Compound; Space group; Case; Theory; Remark; Result
H_i in amorphous In2O3; -; mean value over the sites; HISS; "a learned potential made the glass; not checked against measurements; some of its traps are shallow in r2SCAN, and may ionise in a larger cell"; "transition level below conduction band (+1/-1) -0.81 eV; transition level below conduction band (+1/-1, after any downhill hop at each charge) -0.82 eV"
amorphous InGaZnO_x (In/Ga/Zn molar ratio 1/1/4); -; "O atom (bonded to 1 In and 3 Zn; 3.07 Å from the defect) at an O vacancy holding one H (charge +1; as H on metal; the missing O was bonded to 4 Zn; nearest metals Zn at 1.9 Å, Zn at 2.1 Å, Zn at 2.4 Å, Zn at 2.8 Å and Zn at 2.9 Å)"; DFT (r2SCAN); "not checked against measurements; a learned potential made the glass; without the cell's charged background, about 0.2 eV higher per unit of positive charge; with the core hole its sign may differ"; "initial-state O 1s binding-energy shift (relative to its element's mean in the defect-free film) 0.03 eV; initial-state O 1s binding-energy shift (relative to the same atom without the defect) 0.13 eV"
electron-induced dipolar dissociation of gaseous SbHCl2 into H⁻ and SbCl2⁺; -; -; CCSD(T)//ωB97X-D3(BJ); not checked against measurements; thermochemical threshold energy at 0 K 10.17 eV
bare W(100) surface; -; one impact of a neutral 15 eV He atom, incident along the normal, on a line that passes 1.45 Å from W at the top and 1.35 Å from W 1.5 Å below the top, slab at 0 K, at the moment of the greatest force on the projectile; r2SCAN+rVV10 on r2SCAN geometries; "not checked against measurements; one trajectory, not a mean"; potential energy (relative to the slab at rest and the projectile far away) 12.78 eV
vacancy-compensated Mg-doped Pca2₁ Hf0.5Zr0.5O2, Mg on 3.12% of cation sites and vacancies on 1.56% of O sites; -; (111) film, -1% epitaxial strain, one Zr16Hf15MgO63 SQS supercell; r2SCAN+rVV10; -; "effective coordination number of Mg 5.5; mean bond length of Mg 2.094 Å; effective coordination number of Hf 6.7; mean bond length of Hf 2.122 Å; effective coordination number of Zr 6.7; mean bond length of Zr 2.137 Å"
V3CAs; Cmcm; relaxed using the r2SCAN functional, a the shortest axis and b the longest; HSE06 + Boltzmann transport with a constant relaxation time; the same calculation in r2SCAN missed its lab check on Hall coefficients for a constant mean free path; "ordinary weak-field Hall coefficient at 295 K (negative if electron-like) (field along a) -2.93 ×10⁻¹⁰ m³/C; ordinary weak-field Hall coefficient at 295 K (negative if electron-like) (field along b) -0.453 ×10⁻¹⁰ m³/C; ordinary weak-field Hall coefficient at 295 K (negative if electron-like) (field along c) -2.33 ×10⁻¹⁰ m³/C; ordinary weak-field Hall coefficient at 295 K (negative if electron-like) (averaged over directions) -1.90 ×10⁻¹⁰ m³/C"
amorphous InGaZnO_x (In/Ga/Zn molar ratio 4/1/1); -; "O atom (bonded to 2 In and 1 Ga; 3.27 Å from the defect) at an O vacancy holding one H (charge +1; as H on metal; the missing O was bonded to 3 In and 1 Ga; nearest metals In at 2.2 Å, In at 2.3 Å, Zn at 2.8 Å, In at 2.8 Å and Ga at 3.3 Å)"; LAK on r2SCAN geometries; "such values missed their lab check; a learned potential made the glass; the sign means little, as η is near 1"; quadrupole coupling C_Q of ¹⁷O 2.64 MHz
Pbcn Hf0.5Zr0.5O2 (011) slab in vacuum (3 cation layers); -; clean slab, Hf and Zr on alternating planes, indexed to a 4.9 × 5.7 × 5.2 Å bulk cell; PBEsol on r2SCAN+rVV10 geometries; not checked against measurements; energy of the crystal that it was cut from relative to the bulk monoclinic (P21/c) phase 146.2 meV per cation
bare monoclinic WO3(001); -; ordered monolayer of the phosphonic acid C8H19O3P (R-PO(OH)2 → RPO3H* + H*, R = octyl, H* on a surface anion), 3.69 molecules per nm², 2 per cell; r2SCAN+rVV10 on rev-vdW-DF2 geometries; "not checked against measurements; protons moved, so the layer isn't quite the equation's product"; reaction energy per molecule (from the uncoated surface and the gas, negative if favourable) -2.62 eV
S_i (intralayer) in free-standing monolayer 1T-PtS2; -; -; r2SCAN+rVV10; "depends on the cell's size; the same atoms are lower as another defect; not checked against measurements"; binding energy of the free neutral atom to the sheet (positive if bound) -0.58 eV
HfCl4 adsorbed at the bare WC(0001) surface terminated by W atoms; -; adsorbed as the whole molecule, 1.14 per square nanometre; r2SCAN+rVV10; "this method missed its lab check; partly dissociated, with a bond stretched by over 18%; at best metastable, as a reacted form is lower in r2SCAN+rVV10"; adsorption energy (negative if bound) -2.61 eV
GaP; P63mc; (0001) intrinsic stacking fault with ...ABABCBCB... stacking, spacing between periodic images d = 48 Å; TASK on r2SCAN geometries; "not checked against measurements; a shift away from the gap comes only from the repetition"; "calculated band gap narrowing -0.014 eV; valence band edge relative to the perfect crystal's -0.005 eV; conduction band edge relative to the perfect crystal's 0.010 eV"
oxygen vacancy (V_O) in amorphous indium zinc oxide with In:Zn = 5:1; -; 174-atom supercell, sample 6; DFT (r2SCAN); "a learned potential made the glass; not checked against measurements; the RPA puts such levels lower in energy"; transition level below conduction band (+2/0, between each charge's most stable site) -0.82 eV
loss of one H atom from adsorbed CH2NH to the Hf/N-terminated HfN(100) surface, leaving CH2N* and H*; -; -; harmonic transition-state theory on rev-vdW-DF2; "this method missed its lab check on barriers; the program warned about an electronic state"; "log10 of the forward rate constant in s⁻¹ (200 °C) -1.4; log10 of the forward rate constant in s⁻¹ (300 °C) 1.1; log10 of the forward rate constant in s⁻¹ (400 °C) 2.9; log10 of the backward rate constant in s⁻¹ (300 °C, per site at unit coverages) 1.5; log10 of the reaction probability per collision from the gas (300 °C) 0.0"
gaseous Rh(Me-amd); -; name: (N,N'-dimethylacetamidinato)rhodium; PBE0-D3(BJ)//ωB97X-D3(BJ); a ground state's spin is unsure; electronic energy of the triplet relative to the singlet 0.04 eV
Si-Si bond cleavage in Si(OH)2F-SiH3 (a cluster model of silicon) by F⁻ in aqueous solution; -; 3 extra explicit H2O, [etchant] = 1 M, associative pathway; ωB97M-V/C-PCM//B3LYP-D4; this method missed its lab check; "Gibbs energy barrier at 25 °C (largest rise from the reactants or any minimum reached first) 45.5 kJ/mol; log10 of the Eyring rate per bond in s⁻¹ (25 °C, 1 mol/L of etchant) 4.8"
orthorhombic Hf0.5Zr0.5O2(100) on amorphous Al2O3; -; "Zr atom (bonded to 7 O at 1.99 to 2.53 Å; 1.1 Å into the orthorhombic Hf0.5Zr0.5O2 from the interface) in a stack"; r2SCAN ΔSCF on HSE06 geometries; "atoms' shifts narrowly missed their lab check; one small model of the interface; the alloy is an ordered stand-in"; core-level Zr 3d binding-energy shift (relative to the mean line inside the orthorhombic Hf0.5Zr0.5O2) -0.06 eV
dissociation of adsorbed HCOOH into adsorbed COOH and H on Ni(111); -; -; harmonic transition-state theory on optB88-vdW//rev-vdW-DF2; the same calculation in rev-vdW-DF2 missed its lab check on barriers; "log10 of the forward rate constant in s⁻¹ (200 °C) 7.2; log10 of the forward rate constant in s⁻¹ (300 °C) 8.1; log10 of the forward rate constant in s⁻¹ (400 °C) 8.8; log10 of the backward rate constant in s⁻¹ (300 °C, per site at unit coverages) 5.0; log10 of the reaction probability per collision from the gas (300 °C) -2.3"
SiO2 (amorphous, free surface OH: 1.4 nm⁻²); -; etch step (*O)3Si(OH) + HF(g) + HF(g) → (*O)2SiF(OH) + *OH + HF(g) (HF breaking the Si-O back bond, with a second HF as the proton's relay), surface Si with pre-reaction bonds to O of 1.62, 1.63, 1.65 and 1.66 Å, of which the 1.66 Å one breaks, lateral cell area 1.45 nm²; RPBE//r2SCAN+rVV10; "r2SCAN+rVV10 missed its lab check on barriers; a higher saddle may lie on the way; a lower adsorbed state, with the proton already passed, may exist; one patch of a glass that a learned potential made; one site of one small amorphous model; the surface is metastable, as it has a lower form"; activation barrier (from the adsorbed state) 0.80 eV
anatase TiO2 supercell of 8 formula units with 2 In and 1 W substituting for Ti; -; most stable arrangement identified, P1 cell fully relaxed at 0 GPa; DD-PBE0 on r2SCAN+rVV10 geometries; not checked against measurements; calculated band gap 3.79 eV
aqueous-phase Si–N bond breaking by HCl in silicon nitride modeled by the Si(OH)3-NH2 cluster; -; associative route in 1 M pre-associated etchant with 3 extra explicit solvent waters; DLPNO-CCSD(T)/CBS//B3LYP-D4 plus ωB97M-V/SMD solvation; "this method missed its lab check; the change with temperature is unreliable; ωB97M-V's Si-N barriers are far below those from measured etch rates"; log10 of the Eyring rate per bond in s⁻¹ (80 °C, 1 mol/L of preassociated etchant) 6.5
Br-adsorbed Si(100) (θ = 10.2 Br/nm², clean starting surface: p(2×2), buckled dimers); -; surface area of 1.18 nm² per cell; r2SCAN+rVV10; "a rebuilt layer, which a real surface needn't reach; this method missed its lab check on level shifts"; "highest occupied level of the slab (relative to vacuum) -6.16 eV; lowest unoccupied level of the slab (relative to vacuum) -4.57 eV"
the gas-phase dissociative ionization e⁻ + RuBr2(CO)2 → RuBr2(CO)⁺ + CO + 2 e⁻; -; -; PBE0-D3(BJ)//ωB97X-D3(BJ); "not checked against measurements; a ground state's spin is unsure"; thermochemical threshold energy at 0 K 10.68 eV
gas-phase reaction EtCpH → cyclo[C(CH2)CH2CHCHCH] + CH3; -; EtCpH: 1-ethylcyclopentadiene; PBE0-D3(BJ); -; "reaction enthalpy at 298 K 278.5 kJ/mol; reaction entropy at 298 K and 1 bar 165 J/(mol K)"